Relaxed structures from a DFT study of C on Al's site in GaAl3P4 (P-43m)

They can include metastable forms and reference structures, such as a clean host or a free molecule. Learned potentials proposed many of the starting structures, and made any amorphous part.

A periodic cell (Al17CGa6P24, charge +1), relaxed in r2SCAN with forces of up to 0.18 eV/Å left:
48
Lattice="-5.4726 -5.4726 5.4726 -5.4726 5.4726 5.4726 -5.4726 0 -10.9453" pbc="T T T"
Al -8.146 0.08 -8.256
P -6.628 1.616 -7.066
P -9.534 -1.322 -6.881
Ga -5.433 0.084 -5.55
Al -8.152 2.801 -5.511
Ga -10.989 -5.388 -5.395
Al -8.268 -2.677 -5.434
Ga -10.903 -0.072 -5.417
P -6.825 -1.316 -4.17
P -9.544 1.384 -4.147
P -9.79 -3.859 -3.879
P -12.105 -1.576 -3.875
Al -8.265 -0.054 -2.793
C -10.953 -2.72 -2.735
Al -13.631 -0.055 -2.675
Al -2.738 0.003 -2.736
Al -10.945 2.741 -2.736
Al -5.504 2.73 -2.7
P -9.79 -1.581 -1.6
P -4.095 -1.391 -1.387
P -6.895 1.308 -1.376
P -9.572 4.101 -1.368
P -15.072 -1.316 -1.301
P -12.348 1.383 -1.326
Al -8.262 -2.771 -0.068
Ga -10.987 -0.072 -0.06
Ga -5.48 -0.022 -0.014
Al -8.211 2.71 0.006
P -6.87 -1.399 1.318
P -9.577 1.294 1.323
P -9.589 -4.08 1.374
P -1.375 -1.372 1.37
P -12.354 -1.32 1.408
P -4.128 1.377 1.38
P -6.852 4.082 1.388
Al -5.443 -2.743 2.7
Al -8.211 -0.046 2.736
Al -10.934 2.731 2.675
Al -13.747 0.077 2.78
Al -5.487 2.729 2.798
P -6.831 -4.081 4.098
P -12.295 1.377 4.091
P -9.55 -1.4 4.157
P -6.846 1.294 4.152
Al -8.158 -2.775 5.541
Ga -10.941 -0.021 5.484
Al -8.211 2.711 5.469
P -9.526 1.307 6.85

A periodic cell (Al17CGa6P24, charge -1), relaxed in r2SCAN:
48
Lattice="-5.4726 -5.4726 5.4726 -5.4726 5.4726 5.4726 -5.4726 0 -10.9453" pbc="T T T"
P -6.714 1.514 -7.18
P -9.561 -1.385 -6.855
Ga -5.471 0.112 -5.587
Al -8.11 2.76 -5.563
Al -8.307 -2.721 -5.381
Ga -10.896 -0.124 -5.351
P -6.854 -1.288 -4.149
P -9.505 1.374 -4.134
P -9.939 -3.968 -3.972
P -12.175 -1.709 -3.958
C -11.421 -3.216 -3.208
Al -5.495 -2.695 -2.766
Al -2.777 0.015 -2.767
Al -13.572 -0.12 -2.694
Al -8.224 0 -2.666
Al -10.954 2.716 -2.744
P -6.871 -4.06 -1.369
P -9.615 -1.361 -1.405
P -4.106 -1.377 -1.372
P -6.825 1.4 -1.361
P -9.583 4.103 -1.373
P -12.347 1.367 -1.304
Al -8.245 -2.626 -0.033
Ga -10.858 0.003 -0.006
Ga -5.48 -0.004 -0.003
Al -8.203 2.747 0.009
P -9.597 -4.047 1.343
P -6.812 -1.381 1.388
P -12.365 -1.271 1.37
P -9.547 1.399 1.41
P -4.118 1.354 1.363
P -6.845 4.1 1.39
Al -5.44 -2.784 2.738
Al -10.98 -2.681 2.725
Al -2.72 0.004 2.707
Al -13.801 0.108 2.748
Al -8.185 -0.008 2.758
Al -5.476 2.692 2.766
P -6.856 -4.13 4.076
P -9.568 -1.369 4.111
P -4.106 4.079 4.103
P -6.812 1.291 4.183
Al -8.194 -2.772 5.482
Ga -10.953 0.003 5.463
Al -8.216 2.694 5.471
Ga -5.488 5.462 5.467
P -6.858 4.068 6.822
P -9.514 1.284 6.866

A periodic cell (Al17CGa6P24, atomic moments summing to 0.5 μB), relaxed in r2SCAN with forces of up to 0.18 eV/Å left:
48
Lattice="-5.4726 -5.4726 5.4726 -5.4726 5.4726 5.4726 -5.4726 0 -10.9453" pbc="T T T"
Al -8.142 0.074 -8.254
P -6.692 1.65 -7.023
P -9.531 -1.343 -6.877
Ga -5.45 0.079 -5.572
Al -8.249 -2.778 -5.474
Al -8.185 2.759 -5.495
Ga -10.895 -5.438 -5.439
Ga -10.914 -0.114 -5.389
P -6.855 -1.334 -4.196
P -9.635 -4.032 -4.051
P -4.115 1.346 -4.094
P -9.569 1.367 -4.136
P -12.17 -1.55 -3.812
Al -8.313 -0.097 -2.797
Al -13.677 -0.04 -2.7
Al -2.725 -0.016 -2.73
Al -10.952 2.734 -2.75
Al -5.5 2.682 -2.702
C -11.217 -2.484 -2.485
P -9.881 -1.549 -1.548
P -4.106 -1.404 -1.391
P -6.925 1.277 -1.383
P -12.325 1.363 -1.378
P -9.571 4.102 -1.395
Al -8.317 -2.799 -0.094
Ga -10.992 -0.052 -0.032
Ga -5.509 -0.053 -0.023
Al -8.236 2.706 -0.007
P -6.919 -1.418 1.305
P -9.596 1.314 1.348
P -12.319 -1.39 1.399
P -4.145 1.33 1.359
P -6.854 4.056 1.379
Al -5.476 -2.734 2.705
Al -8.239 -0.055 2.74
Al -13.722 0.031 2.677
Al -10.967 2.738 2.677
Al -5.492 2.677 2.775
P -6.823 -4.104 4.11
P -12.325 1.355 4.07
P -4.128 4.083 4.113
P -9.555 -1.433 4.167
P -6.856 1.263 4.159
Ga -10.955 -0.024 5.474
Al -8.212 2.708 5.474
Al -8.148 -2.798 5.572
P -9.566 1.33 6.845
P -6.837 4.105 6.823

A periodic cell (Al35CGa12P48, charge +1), relaxed in r2SCAN:
96
Lattice="5.4726 10.9453 5.4726 5.4726 5.4726 -10.9453 -5.4726 10.9453 -5.4726" pbc="T T T"
P 1.156 18.028 -14.83
Al -0.001 13.687 -13.685
Al 2.671 16.494 -13.633
P 4.132 12.291 -12.277
P 1.377 15.042 -12.309
P 4.05 23.218 -12.329
Ga 0.051 16.5 -11.013
Al 2.681 19.133 -11.006
Ga 5.426 5.558 -10.876
Al 2.795 8.196 -10.884
Ga 5.523 10.905 -10.885
Ga 0.004 10.96 -10.936
Al 2.754 13.678 -10.926
Ga 5.465 21.896 -10.948
P -1.336 15.114 -9.629
P 4.109 15.073 -9.574
P 1.374 17.809 -9.569
P 4.066 20.52 -9.62
P 6.841 23.262 -9.569
P 1.407 12.288 -9.549
P 4.317 9.388 -9.358
Al 2.804 5.553 -8.257
Al 8.15 10.896 -8.255
Al -0.009 8.235 -8.204
C 5.472 8.231 -8.208
Al 2.791 10.903 -8.161
Al -2.755 10.977 -8.186
Al -0.001 13.704 -8.204
Al 5.477 13.71 -8.206
Al 2.745 16.437 -8.199
Al 5.478 19.181 -8.207
Al 2.733 21.891 -8.225
P 4.317 7.085 -7.066
P 6.629 9.381 -7.063
P 4.103 23.265 -6.853
P 1.345 9.61 -6.829
P 4.1 12.345 -6.843
P -1.425 12.365 -6.796
P 1.365 15.075 -6.838
P 6.842 15.079 -6.84
P 4.104 17.821 -6.84
P 1.371 20.547 -6.831
P 6.883 20.534 -6.796
Al 2.759 2.772 -5.49
Ga 0.018 5.504 -5.493
Al -2.753 8.244 -5.451
Al 2.797 8.28 -5.535
Ga 5.433 10.899 -5.54
Ga -0.023 10.986 -5.452
Al 2.733 13.712 -5.464
Al 8.196 13.677 -5.493
Ga 5.465 16.44 -5.474
Ga 0.011 16.465 -5.471
Al 2.737 19.182 -5.458
Al -2.798 13.754 -5.413
P 1.417 6.889 -4.16
P 6.835 12.277 -4.159
P -1.42 9.641 -4.074
P 4.102 9.601 -4.093
P 1.367 12.347 -4.098
P 9.566 15.047 -4.113
P -1.352 15.075 -4.112
P 4.107 15.073 -4.097
P 1.363 17.834 -4.077
P 6.836 17.814 -4.102
P 4.094 20.557 -4.084
Al 2.759 5.511 -2.762
Al 5.514 13.706 -2.768
Al 0.005 2.763 -2.748
Al -2.722 5.483 -2.724
Al 0.008 8.231 -2.74
Al 5.484 8.238 -2.731
Al 2.741 10.987 -2.731
Al 0.006 13.711 -2.728
Al 2.741 16.451 -2.732
Al -0.031 19.178 -2.699
P 1.382 4.136 -1.393
P 4.107 6.876 -1.377
P 1.375 9.602 -1.376
P -1.361 12.333 -1.371
P 4.127 12.363 -1.382
P 1.381 15.075 -1.369
P 6.903 15.116 -1.398
P 4.093 17.83 -1.358
P 1.338 20.588 -1.309
Al 2.746 8.241 -0.005
Ga 0.013 10.967 0.006
Ga 5.478 10.982 0.001
Al 2.75 13.709 -0.001
P 1.377 6.874 1.371
P 4.112 9.602 1.369
P 1.378 12.345 1.373
P 6.858 12.356 1.362
P 4.122 15.084 1.358
Al 2.738 10.964 2.732
P 4.103 12.346 4.096

A periodic cell (Al35CGa12P48, charge -1), relaxed in r2SCAN:
96
Lattice="5.4726 10.9453 5.4726 5.4726 5.4726 -10.9453 -5.4726 10.9453 -5.4726" pbc="T T T"
P 1.006 17.926 -14.922
Al 2.762 10.946 -13.653
Al 0.007 13.699 -13.679
Al 2.614 16.537 -13.66
Al 2.731 21.875 -13.578
P 4.151 12.264 -12.254
P 1.38 15.053 -12.3
P 4.065 17.832 -12.302
Ga 0.024 16.554 -11.058
Ga 5.45 16.441 -10.965
Al 2.718 19.284 -10.967
Al 2.76 8.167 -10.929
Ga 0.037 10.95 -10.925
Al 2.752 13.664 -10.932
Ga 5.491 21.919 -10.923
Ga 5.511 10.84 -10.816
P -1.329 15.116 -9.636
P 4.105 15.057 -9.575
P 1.397 17.836 -9.601
P 1.438 12.263 -9.524
P 4.138 20.549 -9.545
P 4.237 9.244 -9.435
C 4.979 7.715 -8.703
Al 0.005 8.208 -8.214
Al 2.854 10.833 -8.169
Al -2.727 10.971 -8.194
Al -0.003 13.687 -8.21
Al 5.474 13.67 -8.212
Al 2.723 16.436 -8.227
Al 5.494 19.168 -8.196
Al 2.762 21.913 -8.191
P 4.224 6.988 -7.19
P 6.809 9.572 -6.873
P 4.095 17.803 -6.852
P 1.354 9.586 -6.835
P 4.13 12.303 -6.821
P -1.432 12.368 -6.781
P 6.838 15.046 -6.845
P 1.369 15.053 -6.848
P 1.374 20.538 -6.843
P 6.873 20.517 -6.817
P 4.132 23.276 -6.818
Al 2.853 8.251 -5.582
Al 2.756 2.767 -5.474
Ga 0.026 5.502 -5.471
Al -2.732 8.237 -5.456
Ga 5.582 10.94 -5.482
Ga -0.02 10.966 -5.461
Al 2.741 13.675 -5.481
Al 8.215 13.677 -5.471
Ga -0.014 16.424 -5.482
Ga 5.45 16.412 -5.486
Ga 10.934 16.423 -5.48
Al 2.738 19.171 -5.469
Al -2.855 13.716 -5.359
P 1.433 6.898 -4.16
P -1.429 9.648 -4.067
P 4.123 9.612 -4.12
P 1.356 12.338 -4.1
P 6.862 12.348 -4.066
P 9.575 15.039 -4.122
P -1.388 15.08 -4.091
P 4.093 15.052 -4.097
P 1.369 17.795 -4.111
P 6.814 17.773 -4.122
P 4.111 20.542 -4.094
Al 2.75 5.489 -2.759
Al 5.48 8.229 -2.758
Al 2.734 10.954 -2.751
Al 8.223 16.431 -2.78
Al -0.004 2.736 -2.73
Al -0.002 8.22 -2.739
Al -0.025 13.701 -2.731
Al 5.482 13.703 -2.723
Al 2.736 16.435 -2.731
Al 0.016 19.171 -2.736
P 1.375 4.116 -1.38
P 4.102 6.864 -1.387
P 1.366 9.587 -1.374
P 4.097 12.33 -1.373
P 1.367 15.066 -1.369
P 6.857 15.078 -1.37
P -1.334 17.819 -1.361
P 4.104 17.81 -1.357
P 1.385 20.536 -1.374
Al 2.728 8.207 0.001
Ga 5.481 10.966 -0.002
Al 2.739 13.702 0
P 1.407 6.832 1.403
P 4.112 9.581 1.355
P 1.365 12.326 1.356
P 6.859 12.341 1.37
P 4.123 15.069 1.367
P 1.4 17.804 1.397
Al 2.721 10.934 2.711
P 4.086 12.294 4.07

A periodic cell (Al35CGa12P48, atomic moments summing to 0.5 μB), relaxed in r2SCAN with forces of up to 0.14 eV/Å left:
96
Lattice="5.4726 10.9453 5.4726 5.4726 5.4726 -10.9453 -5.4726 10.9453 -5.4726" pbc="T T T"
P 1.331 17.84 -15.004
Al 0.013 13.689 -13.688
P 4.138 12.259 -12.257
P 1.396 15.06 -12.337
P 4.036 23.194 -12.335
Ga 0.024 10.935 -10.954
Al -2.701 13.696 -10.968
Al 2.752 13.679 -10.951
Ga 0.051 16.519 -11.041
Al 2.645 19.125 -11.025
Al 2.832 8.176 -10.854
Ga 5.465 16.442 -10.949
Ga 5.458 21.885 -10.948
Ga 5.525 10.861 -10.845
P 1.403 12.296 -9.579
P -1.33 15.112 -9.65
P 4.105 15.062 -9.58
P 1.368 17.803 -9.564
P 4.058 20.497 -9.628
P 4.26 9.432 -9.277
Al 2.841 5.572 -8.259
Al 0.003 8.219 -8.205
Al 2.757 10.941 -8.164
Al 8.108 10.862 -8.247
Al 0.016 13.699 -8.248
Al 5.471 13.701 -8.204
Al 2.738 16.42 -8.207
Al 5.483 19.165 -8.211
Al 2.739 21.88 -8.225
C 5.199 8.5 -7.925
P 4.259 7.15 -7.001
P 6.541 9.436 -6.994
P -1.362 12.325 -6.877
P 4.109 17.796 -6.852
P 4.122 23.246 -6.862
P 1.357 9.593 -6.831
P 4.093 12.354 -6.829
P 1.359 15.058 -6.845
P 6.851 15.062 -6.844
P 1.371 20.528 -6.838
P 6.91 20.498 -6.798
Ga 0.035 5.48 -5.491
Al 2.761 8.262 -5.482
Ga 5.438 10.945 -5.483
Ga -5.387 10.968 -5.456
Ga -0.016 10.953 -5.47
Al -2.753 13.615 -5.459
Al 2.724 13.705 -5.458
Al 8.218 13.683 -5.478
Ga -0.015 16.418 -5.47
Ga 5.475 16.424 -5.478
Al 2.737 19.152 -5.474
P 1.41 6.85 -4.125
P -1.354 9.547 -4.097
P 4.094 9.605 -4.073
P 1.357 12.33 -4.099
P 6.848 12.307 -4.123
P -1.392 15.034 -4.118
P 4.113 15.061 -4.099
P 9.607 15.061 -4.128
P 1.365 17.783 -4.106
P 6.841 17.797 -4.104
P 4.113 20.52 -4.116
Al -2.753 10.963 -2.809
Al 0.018 2.746 -2.731
Al -2.711 5.466 -2.722
Al 2.756 5.469 -2.749
Al 0.022 8.182 -2.719
Al 5.466 8.223 -2.725
Al 2.734 10.983 -2.719
Al -0.015 13.694 -2.733
Al 5.521 13.717 -2.745
Al 2.739 16.421 -2.734
Al -0.031 19.12 -2.736
Al 2.74 21.877 -2.745
P 1.399 4.095 -1.362
P 4.095 6.852 -1.368
P 1.368 9.595 -1.368
P -1.393 12.314 -1.394
P 4.13 12.357 -1.374
P 1.369 15.054 -1.369
P 6.934 15.116 -1.401
P 4.113 17.788 -1.373
P 1.369 20.488 -1.389
Al 2.742 8.233 -0.001
Ga 5.485 10.968 0.001
Al 2.751 13.701 0.003
Al 2.74 19.144 0
P 1.374 6.867 1.375
P 4.113 9.592 1.371
P 1.38 12.329 1.369
P 6.868 12.338 1.362
P 4.134 15.063 1.361
P 1.374 17.769 1.375
Al 2.751 10.964 2.746
P 4.138 12.316 4.116

A periodic cell (Al17CGa6P24, atomic moments summing to 0.4 μB), relaxed in r2SCAN with forces of up to 0.28 eV/Å left:
48
Lattice="-5.4726 -5.4726 5.4726 -5.4726 5.4726 5.4726 -5.4726 0 -10.9453" pbc="T T T"
Al -8.143 0.077 -8.219
P -6.65 1.588 -7.044
P -9.544 -1.339 -6.866
Ga -5.465 0.081 -5.551
Al -8.151 2.762 -5.52
Ga -10.961 -5.389 -5.388
Al -8.279 -2.71 -5.416
Ga -10.922 -0.084 -5.4
P -6.838 -1.33 -4.152
P -9.553 1.377 -4.13
P -9.78 -3.885 -3.892
P -12.124 -1.567 -3.887
Al -8.283 -0.071 -2.764
C -10.956 -2.728 -2.729
Al -13.627 -0.073 -2.699
Al -2.745 0.007 -2.729
Al -10.954 2.735 -2.727
Al -5.508 2.728 -2.706
P -9.783 -1.569 -1.573
P -6.839 -4.1 -1.375
P -4.101 -1.394 -1.379
P -6.895 1.313 -1.372
P -9.577 4.106 -1.368
P -15.066 -1.334 -1.308
P -12.354 1.37 -1.331
Al -8.283 -2.752 -0.074
Ga -10.976 -0.083 -0.064
Ga -5.482 -0.017 -0.003
Al -8.22 2.713 0.006
P -6.874 -1.397 1.329
P -9.583 1.305 1.334
P -9.596 -4.088 1.372
P -1.375 -1.367 1.376
P -12.357 -1.338 1.399
P -4.119 1.37 1.387
P -6.859 4.082 1.391
Al -5.454 -2.744 2.717
Al -8.213 -0.036 2.743
Al -10.947 2.727 2.688
Al -13.757 0.078 2.754
Al -5.482 2.728 2.794
P -6.838 -4.087 4.112
P -9.556 -1.401 4.151
P -6.844 1.306 4.152
Ga -10.946 -0.019 5.483
Al -8.21 2.713 5.479
Al -8.15 -2.752 5.56
P -9.539 1.316 6.855

A periodic cell (Al17CGa6P24, charge +1), relaxed in HSE06:
48
Lattice="-5.4726 -5.4726 5.4726 -5.4726 5.4726 5.4726 -5.4726 0 -10.9453" pbc="T T T"
Al -8.142 0.084 -8.258
P -6.626 1.619 -7.067
P -9.531 -1.316 -6.885
Ga -5.424 0.089 -5.555
Al -8.149 2.803 -5.516
Ga -10.995 -5.385 -5.393
Al -8.272 -2.671 -5.429
Ga -10.896 -0.071 -5.411
P -6.819 -1.309 -4.177
P -9.538 1.391 -4.147
P -9.793 -3.858 -3.88
P -12.099 -1.579 -3.873
Al -8.27 -0.061 -2.799
C -10.949 -2.72 -2.734
Al -13.625 -0.059 -2.674
Al -2.737 0 -2.736
Al -10.946 2.739 -2.737
Al -5.509 2.731 -2.698
P -9.796 -1.579 -1.597
P -4.1 -1.394 -1.39
P -6.902 1.303 -1.382
P -9.569 4.095 -1.369
P -15.074 -1.311 -1.298
P -12.355 1.392 -1.325
Al -8.267 -2.775 -0.072
Ga -10.998 -0.069 -0.061
Ga -5.484 -0.023 -0.017
Al -8.208 2.708 0.008
P -6.875 -1.403 1.315
P -9.579 1.29 1.32
P -9.589 -4.079 1.381
P -12.361 -1.317 1.412
P -4.132 1.377 1.38
P -6.848 4.079 1.39
Al -5.44 -2.74 2.698
Al -8.211 -0.046 2.736
Al -10.936 2.73 2.669
Al -13.751 0.083 2.784
Al -5.485 2.729 2.804
P -6.832 -4.078 4.093
P -12.29 1.377 4.093
P -9.546 -1.405 4.157
P -6.842 1.288 4.155
Al -8.154 -2.775 5.546
Ga -10.936 -0.023 5.487
Al -8.213 2.707 5.465
P -6.851 4.095 6.841
P -9.52 1.305 6.855

A periodic cell (Al17CGa6P24, net moment 1 μB), relaxed in HSE06 with forces of up to 0.14 eV/Å left:
48
Lattice="-5.4726 -5.4726 5.4726 -5.4726 5.4726 5.4726 -5.4726 0 -10.9453" pbc="T T T"
Al -8.136 0.078 -8.26
P -6.695 1.651 -7.017
P -9.516 -1.341 -6.877
Ga -5.442 0.084 -5.573
Al -8.253 -2.787 -5.467
Al -8.183 2.771 -5.496
Ga -10.891 -5.436 -5.438
Ga -10.902 -0.124 -5.382
P -6.854 -1.332 -4.209
P -4.11 1.35 -4.087
P -9.562 1.373 -4.142
P -9.64 -4.031 -4.045
P -12.179 -1.547 -3.809
Al -5.501 -2.733 -2.803
Al -8.323 -0.11 -2.808
Al -10.946 2.738 -2.757
Al -13.676 -0.034 -2.689
Al -2.725 -0.019 -2.725
Al -5.494 2.677 -2.688
C -11.231 -2.477 -2.476
P -9.89 -1.548 -1.543
P -4.115 -1.406 -1.391
P -6.941 1.268 -1.394
P -12.317 1.376 -1.379
P -9.566 4.101 -1.397
Al -8.321 -2.799 -0.1
Ga -10.997 -0.049 -0.027
Ga -5.514 -0.048 -0.027
Al -8.232 2.706 -0.005
P -6.921 -1.421 1.299
P -9.595 1.315 1.348
P -12.309 -1.399 1.409
P -4.147 1.332 1.358
P -6.851 4.057 1.382
Al -5.471 -2.724 2.707
Al -8.232 -0.053 2.741
Al -13.723 0.029 2.668
Al -5.501 2.668 2.778
P -6.815 -4.105 4.103
P -12.329 1.355 4.062
P -4.136 4.08 4.107
P -9.545 -1.431 4.172
P -6.852 1.252 4.175
Ga -10.96 -0.022 5.469
Al -8.218 2.705 5.472
Al -8.14 -2.805 5.57
P -9.57 1.327 6.848
P -6.838 4.101 6.816

A periodic cell (Al17CGa6P24, charge -1), relaxed in HSE06:
48
Lattice="-5.4726 -5.4726 5.4726 -5.4726 5.4726 5.4726 -5.4726 0 -10.9453" pbc="T T T"
P -6.718 1.513 -7.182
P -9.555 -1.388 -6.851
P -9.578 4.08 -6.838
Ga -5.469 0.118 -5.593
Al -8.102 2.762 -5.564
Al -8.308 -2.722 -5.371
Ga -10.887 -0.13 -5.343
P -6.855 -1.279 -4.153
P -9.495 1.373 -4.133
P -9.941 -3.967 -3.969
P -12.176 -1.712 -3.959
C -11.427 -3.218 -3.209
Al -5.5 -2.689 -2.767
Al -2.779 0.013 -2.767
Al -13.565 -0.125 -2.69
Al -8.226 -0.004 -2.66
Al -10.956 2.705 -2.746
P -6.874 -4.055 -1.369
P -9.619 -1.373 -1.416
P -4.109 -1.377 -1.367
P -6.824 1.407 -1.37
P -9.588 4.096 -1.378
P -12.349 1.367 -1.297
Al -8.248 -2.618 -0.036
Ga -10.856 -0.003 -0.014
Ga -5.487 0.001 -0.002
Ga -0.018 -0.004 -0.004
Al -8.206 2.744 0.009
P -9.594 -4.043 1.34
P -6.808 -1.388 1.393
P -12.366 -1.262 1.37
P -9.556 1.4 1.41
P -4.121 1.358 1.364
P -6.844 4.098 1.39
Al -5.431 -2.787 2.738
Al -10.978 -2.674 2.72
Al -2.721 0.005 2.705
Al -8.182 -0.004 2.753
Al -13.807 0.111 2.75
Al -5.479 2.691 2.772
P -6.858 -4.126 4.071
P -9.565 -1.366 4.107
P -6.807 1.282 4.19
Al -8.194 -2.77 5.482
Ga -10.954 0.005 5.46
Al -8.215 2.691 5.472
P -6.856 4.067 6.824
P -9.507 1.275 6.867

A periodic cell (Al17CGa6P24, charge +1), relaxed in DD-RSH-CAM:
48
Lattice="-5.4726 -5.4726 5.4726 -5.4726 5.4726 5.4726 -5.4726 0 -10.9453" pbc="T T T"
Al -8.139 0.086 -8.258
P -6.625 1.622 -7.07
P -9.527 -1.318 -6.889
Ga -5.426 0.088 -5.554
Al -8.146 2.802 -5.517
Ga -10.992 -5.386 -5.393
Al -8.275 -2.672 -5.428
Ga -10.897 -0.071 -5.412
P -6.824 -1.313 -4.174
P -9.535 1.394 -4.145
P -9.794 -3.854 -3.877
P -12.097 -1.582 -3.87
Al -8.272 -0.062 -2.798
C -10.949 -2.719 -2.734
Al -13.623 -0.06 -2.674
Al -2.737 0.001 -2.736
Al -10.946 2.74 -2.737
Al -5.51 2.731 -2.697
P -9.798 -1.582 -1.6
P -4.097 -1.398 -1.394
P -6.906 1.305 -1.384
P -9.566 4.092 -1.37
P -15.07 -1.315 -1.301
P -12.358 1.395 -1.328
Al -8.27 -2.775 -0.073
Ga -10.997 -0.069 -0.06
Ga -5.483 -0.023 -0.017
Al -8.209 2.707 0.009
P -6.878 -1.406 1.316
P -9.576 1.293 1.324
P -9.587 -4.076 1.384
P -12.364 -1.319 1.416
P -4.129 1.38 1.382
P -6.85 4.075 1.393
Al -5.439 -2.74 2.697
Al -8.211 -0.047 2.736
Al -10.937 2.73 2.668
Al -13.753 0.085 2.783
Al -5.485 2.729 2.804
P -6.833 -4.076 4.09
P -12.294 1.38 4.09
P -9.543 -1.408 4.156
P -6.845 1.29 4.151
Al -8.151 -2.775 5.547
Ga -10.937 -0.022 5.488
Al -8.212 2.707 5.465
P -6.853 4.092 6.842
P -9.516 1.307 6.858

A periodic cell (Al17CGa6P24, net moment 1 μB), relaxed in DD-RSH-CAM with forces of up to 0.14 eV/Å left:
48
Lattice="-5.4726 -5.4726 5.4726 -5.4726 5.4726 5.4726 -5.4726 0 -10.9453" pbc="T T T"
Al -8.134 0.08 -8.262
P -6.696 1.654 -7.017
P -9.511 -1.341 -6.88
Ga -5.443 0.084 -5.573
Al -8.253 -2.789 -5.468
Al -8.182 2.773 -5.495
Ga -10.887 -5.434 -5.435
Ga -10.903 -0.125 -5.382
P -6.858 -1.336 -4.207
P -4.108 1.35 -4.082
P -9.56 1.377 -4.143
P -9.639 -4.024 -4.038
P -12.181 -1.546 -3.804
Al -5.501 -2.732 -2.803
Al -8.327 -0.112 -2.811
Al -10.944 2.739 -2.758
Al -13.677 -0.032 -2.687
Al -2.723 -0.019 -2.724
Al -5.493 2.674 -2.685
C -11.234 -2.478 -2.478
P -9.892 -1.552 -1.547
P -4.112 -1.409 -1.394
P -6.947 1.267 -1.397
P -12.317 1.38 -1.383
P -9.562 4.099 -1.399
Al -8.326 -2.802 -0.102
Ga -10.998 -0.048 -0.027
Ga -5.514 -0.048 -0.027
Al -8.232 2.705 -0.006
P -6.926 -1.425 1.299
P -12.309 -1.403 1.415
P -9.592 1.317 1.352
P -4.146 1.335 1.361
P -6.853 4.053 1.384
Al -5.47 -2.722 2.706
Al -8.233 -0.055 2.741
Al -13.723 0.03 2.665
Al -5.502 2.668 2.779
P -6.814 -4.103 4.101
P -12.332 1.358 4.057
P -4.136 4.077 4.105
P -9.541 -1.434 4.173
P -6.855 1.254 4.172
Ga -10.961 -0.021 5.468
Al -8.218 2.704 5.472
Al -8.137 -2.807 5.573
P -6.839 4.099 6.816
P -9.567 1.33 6.851

A periodic cell (Al17CGa6P24, charge -1), relaxed in DD-RSH-CAM:
48
Lattice="-5.4726 -5.4726 5.4726 -5.4726 5.4726 5.4726 -5.4726 0 -10.9453" pbc="T T T"
P -6.719 1.515 -7.185
P -9.552 -1.391 -6.853
P -9.574 4.079 -6.838
Ga -5.47 0.119 -5.593
Al -8.1 2.761 -5.563
Al -8.308 -2.722 -5.368
Ga -10.888 -0.13 -5.342
P -6.856 -1.281 -4.15
P -9.492 1.375 -4.13
P -9.939 -3.959 -3.962
P -12.177 -1.717 -3.957
C -11.431 -3.219 -3.21
Al -5.499 -2.691 -2.769
Al -2.78 0.013 -2.768
Al -13.563 -0.126 -2.69
Al -8.226 -0.005 -2.659
Al -10.957 2.705 -2.746
P -6.876 -4.051 -1.371
P -9.622 -1.383 -1.427
P -4.107 -1.381 -1.371
P -6.828 1.41 -1.373
P -9.586 4.095 -1.38
P -12.353 1.369 -1.299
Al -8.248 -2.616 -0.038
Ga -10.855 -0.005 -0.017
Ga -5.487 0.001 -0.003
Ga -0.018 -0.002 -0.001
Al -8.205 2.745 0.009
P -9.591 -4.038 1.342
P -6.81 -1.391 1.395
P -12.369 -1.263 1.372
P -9.553 1.4 1.411
P -4.119 1.36 1.367
P -6.846 4.096 1.394
Al -5.43 -2.787 2.739
Al -10.979 -2.673 2.721
Al -2.721 0.005 2.705
Al -8.181 -0.005 2.754
Al -13.807 0.114 2.752
Al -5.478 2.692 2.773
P -6.86 -4.124 4.068
P -9.562 -1.368 4.105
P -6.808 1.285 4.188
Al -8.194 -2.771 5.481
Ga -10.955 0.006 5.461
Al -8.216 2.69 5.471
P -6.859 4.064 6.827
P -9.504 1.277 6.871

A periodic cell (Al17CGa6P24, atomic moments summing to 0.5 μB), relaxed in r2SCAN:
48
Lattice="-5.4726 -5.4726 5.4726 -5.4726 5.4726 5.4726 -5.4726 0 -10.9453" pbc="T T T"
P -6.702 1.542 -7.125
P -9.557 -1.354 -6.851
P -9.609 4.122 -6.798
Ga -5.456 0.098 -5.56
Al -8.142 2.791 -5.533
Al -8.29 -2.693 -5.395
Ga -10.893 -0.095 -5.365
P -6.85 -1.29 -4.14
P -9.517 1.382 -4.121
P -9.88 -3.939 -3.936
P -12.163 -1.657 -3.927
C -11.225 -3.006 -2.999
Al -5.487 -2.697 -2.752
Al -13.605 -0.096 -2.666
Al -8.236 -0.008 -2.679
Al -2.767 0.013 -2.744
Al -10.957 2.719 -2.726
P -6.858 -4.066 -1.359
P -9.634 -1.399 -1.417
P -4.1 -1.372 -1.356
P -6.845 1.382 -1.353
P -9.593 4.094 -1.353
P -12.344 1.367 -1.294
Al -8.248 -2.664 -0.025
Ga -10.89 -0.02 -0.004
Ga -5.487 -0.004 0.005
Ga -0.055 0.027 0.035
Al -8.207 2.735 0.025
P -9.596 -4.057 1.363
P -6.828 -1.38 1.383
P -12.361 -1.289 1.395
P -9.568 1.381 1.403
P -4.134 1.368 1.384
P -6.85 4.098 1.401
Al -5.444 -2.76 2.735
Al -2.722 0.026 2.706
Al -10.976 -2.701 2.756
Al -8.194 -0.01 2.759
Al -13.785 0.086 2.79
Al -5.494 2.712 2.795
P -6.86 -4.097 4.093
P -9.563 -1.369 4.134
P -6.826 1.292 4.19
Al -8.206 -2.767 5.506
Ga -10.954 -0.004 5.483
Al -8.218 2.701 5.484
P -6.859 4.077 6.849
P -9.522 1.292 6.877
